{"formula": "Hf4 Pd1 Zn1", "sg": "Cmmm, #65", "xc": "MACE-MPA-0 (machine-learned potential)", "lowest Γ-point phonon frequency excluding acoustic modes (imaginary reported as negative) [1/cm]": 50.25}
{"formula": "Mo1 S1 Te1", "sg": "C2/m, #12", "xc": "r2SCAN+rVV10", "calculated density [g/cm^3]": 6.494, "average nearest-neighbor distance ⟨dNN⟩ [Å]": 2.526, "cell parameter a [Å]": 13.89, "length of lattice vector b [Å]": 3.305, "lattice parameter c [Å]": 5.705, "β (conventional cell) [°]": 93.49}
{"formula": "WMoAl2", "sg": "Pmmm", "xc": "HSE06 hybrid DFT", "DOS within ~0.2 eV of EF [states/eV per atom]": 0.421}
{"formula": "Al1 Co1 Ni1 Ru1", "sg": "Pmmm, #47", "xc": "r2SCAN meta-GGA", "remark": "doubtful", "B0 [GPa]": 200}